Computed values

Calculations on BaCuBiP [P4/nmm] with r2SCAN+rVV10 yield a nearest neighbours (Cu–P) of 2.43 Å, a nearest neighbours (Bi–Bi) of 3.04 Å and a nearest neighbours (Ba–Cu) of 3.32 Å.